First-principles data

SnS2, freestanding sheet | PBE+D3(BJ) | E_vac − E_VBM: 6.74 eV
WSTe, freestanding sheet, double layer, 180° relative rotation, S facing a hollow of the other layer | HSE06@PBE (remark: doubtful) | E_vac − E_VBM: 3.42 eV
PbSb2Te4, freestanding sheet | GGA-PBE | E_vac − E_VBM: 5.12 eV
InGaSe2, sheet | PBE+D3(BJ) (remark: doubtful) | E_vac − E_VBM: 6.05 eV
PtSSe, freestanding sheet, 2L, parallel, top-layer Se over bottom-layer Pt | LDA (remark: doubtful) | E_vac − E_VBM: 6.28 eV
Ga2TeSe, freestanding sheet, double layer, 180° relative rotation, Te facing a hollow of the other layer | LDA (remark: doubtful) | E_vac − E_VBM: 5.47 eV
BiSbTe3, sheet, two layers, turned 180°, Te over a deeper Te | LDA (remark: doubtful) | E_vac − E_VBM: 5.03 eV
MoS2, freestanding sheet, double layer, 180° relative rotation, S facing a hollow of the other layer | LDA | E_vac − E_VBM: 5.64 eV
Bi2S3, freestanding sheet, 2L, θ = 180°, S atop S | revPBE+D3(BJ) | E_vac − E_VBM: 6.17 eV
SbBiSeTe2, sheet, two layers, turned 180°, Te over Se | HSE06 (remark: doubtful) | E_vac − E_VBM: 4.97 eV
Ge2Sb2S5, freestanding sheet, bilayer, 180° twist, S above subsurface S | PBE0@PBE | E_vac − E_VBM: 5.87 eV
GeBrI, freestanding sheet, bilayer, 180° twist, I on top of Br | rev-vdW-DF2 (remark: doubtful) | E_vac − E_VBM: 6.56 eV
WS2, sheet | HSE06@PBE (remark: doubtful: the step to a band edge, which was taken from another method's bands, may not hold here) | E_vac − E_VBM: 5.95 eV
PtS2, freestanding sheet, bilayer, 180° twist, S above subsurface S | GGA-PBE (remark: doubtful) | E_vac − E_VBM: 5.67 eV
MoSeTe, freestanding sheet, bilayer, 180° twist, Te on top of Mo | PBE+SOC (remark: doubtful) | E_vac − E_VBM: 5.39 eV
Ge2SbBiSe5, freestanding sheet, bilayer, 180° twist, Se above subsurface Se | RPBE (remark: doubtful) | E_vac − E_VBM: 4.70 eV
Sb2SeTe2, freestanding sheet | GGA-PBEsol (remark: doubtful) | E_vac − E_VBM: 4.95 eV
WSe2, freestanding sheet, 2L, parallel orientation, Se eclipsing Se | PBE+D3(BJ) | E_vac − E_VBM: 5.04 eV
InTe, sheet | PBE+D3(BJ) | E_vac − E_VBM: 5.47 eV
BiSbSe2Te, freestanding sheet, bilayer, 180° twist, Se on top of Te | r2SCAN+D3(BJ) (remark: doubtful) | E_vac − E_VBM: 5.46 eV
ZrS2, freestanding sheet, 2L, parallel, top-layer S over bottom-layer Zr | LDA | E_vac − E_VBM: 6.51 eV
GaS, sheet, two layers, turned 180°, S over Ga | r2SCAN+D3(BJ) | E_vac − E_VBM: 6.16 eV
GaSe, freestanding sheet, double layer, 180° relative rotation, Se facing a hollow of the other layer | revPBE+D3(BJ) | E_vac − E_VBM: 5.37 eV
InS, freestanding sheet | revPBE+D3(BJ) | E_vac − E_VBM: 6.37 eV